Calculated properties

Calculations on the (30-1) surface of Ni7Cr3 (C2/m) with r²SCAN yield a surface energy of 2.45 J/m².